WSb2S(010) slab (No. 12), 7.9 Å thick
functional: MACE-MPA-0 (machine-learned potential)
surface energy γ: 0.51 J/m2

TiTa2Se4(010) slab (No. 12), 8.5 Å thick
functional: PBEsol
surface energy γ: 1.16 J/m2

Cu2CdSiS2Se2(110) slab (No. 42), 8.3 Å thick
functional: MACE-MPA-0 (machine-learned potential)
surface energy γ: 0.51 J/m2

ordered In0.4Al0.6P0.4As0.6(100) slab (No. 5), 13.6 Å thick
functional: TM
remark: doubtful: it includes the strain energy of another functional's geometry
surface energy γ: 1.07 J/m2

Ta3Al2(100) slab (No. 127), 10.4 Å thick
functional: HSE06
remark: doubtful: it includes the strain energy of another functional's geometry
surface energy γ: 2.98 J/m2

Y5Cu4Al(110) slab (No. 123), 4.9 Å thick
functional: r2SCAN
surface energy γ: 1.16 J/m2

Fe2GeSi (P4/mmm), (110) surface, 5.9 Å film
functional: r2SCAN
remark: doubtful
surface energy γ: 1.20 J/m2

Y6GaTe5(010) slab (No. 12), 19.2 Å thick
functional: LDA
remark: doubtful: it includes the strain energy of another functional's geometry
surface energy γ: 0.84 J/m2

Ba6Mg2In (Fmmm), (010) surface, 14.9 Å film
functional: vdW-DF
remark: doubtful: it includes the strain energy of another functional's geometry
surface energy γ: 0.55 J/m2

double perovskite Ca2ScSbO6(010) slab, 8.5 Å thick
functional: r2SCAN+D3(BJ)-ATM
surface energy γ: 1.69 J/m2

ZrAg2In (Fm-3m), (110) surface, 9.5 Å film
functional: r2SCAN
surface energy γ: 1.25 J/m2

lanthanum orthoantimonate(001) slab (No. 88), 11.6 Å thick
functional: HSE06
surface energy γ: 0.77 J/m2

PtGaAl4(110) slab (No. 141), 8.4 Å thick
functional: PBEsol
surface energy γ: 1.35 J/m2

Mg2Y6C(001) slab (No. 12), 22.7 Å thick
functional: r2SCAN
remark: doubtful: it includes the strain energy of another functional's geometry
surface energy γ: 1.06 J/m2

Ba2Sc2Sb2P (I4/mmm), (100) surface, 9.8 Å film
functional: r2SCAN
surface energy γ: 0.64 J/m2

Ta5Mo3(110) slab (No. 123), 11.4 Å thick
functional: EAM (force field)
surface energy γ: 2.09 J/m2

ScZrTe(101) slab (No. 129), 10.9 Å thick
functional: vdW-DF
remark: doubtful: it includes the strain energy of another functional's geometry
surface energy γ: 1.44 J/m2

Hf2AlC MAX phase (P63/mmc), (11-20) surface, 6.5 Å film
functional: PBEsol
surface energy γ: 2.45 J/m2

CaIrGa3(100) slab (No. 107), 4.2 Å thick
functional: optB88-vdW
remark: doubtful: it includes the strain energy of another functional's geometry
surface energy γ: 0.96 J/m2

MgCd4S3Te2 (I-4m2), (100) surface, 8.6 Å film
functional: r2SCAN
surface energy γ: 0.37 J/m2

Cs2IrClBr5 (I4mm), (100) surface, 14.7 Å film
functional: MACE-MPA-0 (machine-learned potential)
surface energy γ: 0.08 J/m2

CrRh4 (I4/m), (110) surface, 8.4 Å film
functional: SevenNet-l3i5 (machine-learned potential)
surface energy γ: 2.20 J/m2

Pd2AuSn4(0001) slab (No. 166), 9.2 Å thick
functional: optB86b-vdW
remark: doubtful: it includes the strain energy of another functional's geometry
surface energy γ: 0.98 J/m2

Fe3As(111) slab (No. 221), 8.3 Å thick
functional: LDA
surface energy γ: 1.69 J/m2

Ti2WMoC4 (R3m), (11-20) surface, 4.6 Å film
functional: HSE06
remark: doubtful: it includes the strain energy of another functional's geometry
surface energy γ: 3.30 J/m2

TiRhPtAu(100) slab (No. 119), 5.9 Å thick
functional: r2SCAN+SOC
remark: doubtful: it includes the strain energy of another functional's geometry
surface energy γ: 2.22 J/m2

BaPbHgO2Br2(010) slab (No. 8), 4.1 Å thick
functional: r2SCAN+rVV10
surface energy γ: 0.43 J/m2

ordered PbS0.2Te0.8(110) slab (No. 12), 8.5 Å thick
functional: HSE06
surface energy γ: 0.28 J/m2

HfNbSn(100) slab (No. 139), 8.0 Å thick
functional: vdW-DF-cx
remark: doubtful: it includes the strain energy of another functional's geometry
surface energy γ: 2.27 J/m2

MnCoNi2(100) slab (No. 139), 6.9 Å thick
functional: MEAM (force field)
surface energy γ: 1.88 J/m2

CoSb2-type iridium dinitride(001) slab, 4.6 Å thick
functional: SCAN
remark: doubtful: it includes the strain energy of another functional's geometry
surface energy γ: 0.71 J/m2

V4WRu(110) slab (No. 123), 8.4 Å thick
functional: HSE06
remark: doubtful: it includes the strain energy of another functional's geometry
surface energy γ: 3.21 J/m2